DFT results

| Crystal | Space group | Case | Theory | avg. Bader charge (2 As sites, 3.6 Å from defect center) [e] | avg. Bader charge (2 Ga sites, 3.6 Å from defect center) [e] | QTAIM charge of a single Ga atom 3.7 Å away from the defect centre [e] | QTAIM charge of a single As atom 4.1 Å away from the defect centre [e] | QTAIM charge of a single Ga atom 4.2 Å away from the defect centre [e] | QTAIM charge of a single As atom 4.3 Å away from the defect centre [e] |
|---|---|---|---|---|---|---|---|---|---|
| zinc-blende GaAs | F-43m | interstitial O, charge 0 | DFT-r2SCAN | -0.67 | 0.66 | 0.68 | -0.66 | 0.67 | -0.66 |